DFT results

Within GGA-PBE, SnGeSb4Te8 in #12 is found to have an electronic DOS in a window of about ±0.4 eV centered on the Fermi energy of 0.435 states/eV per atom.
Within GGA-PBE, Ru2CoNiPt4 in #166 (same cell size and shape as Ru2CoNiAl4) is found to have an electronic DOS in a window of about ±0.2 eV centered on the Fermi energy of 1.333 states/eV per atom, a spin polarization around the Fermi energy of -6.27 % and a maximum site-projected spin moment of 1.372 μB.
Within WC, a sheet of CdBiSe2Cl is found to have a hole effective mass (harmonic mean over directions) of 0.376 m_0.
GeSiO4 in P21 was studied in r²SCAN, where its electron effective mass m* equals 0.57 m_0.
Within GGA-PBEsol, sinoite (Si2N2O) (+2% isotropic strain within the (100) plane) is found to have a distance from oxygen to the furthest atom in its first coordination sphere of 1.631 angstrom and an ε⊥ (normal to the (100) plane) of -0.926 %.
Within GGA-PBEsol, CuNiSeTe in #160 (at 4 gigapascals) is found to have a mean atomic volume of 16.5 Å^3/atom.
Within GGA-PBE, ZrTa4C5 in #12 (-2.4% isotropic strain within the (001) plane) is found to have a distance from zirconium to the furthest atom in its first coordination sphere of 2.306 angstrom and an ε⊥ (normal to the (001) plane) of 1.328 %.
Within GGA-PBE, NiFe in R-3m (+0.5% biaxial strain in the (0001) plane) is found to have a computed bandgap energy of 0.00 eV.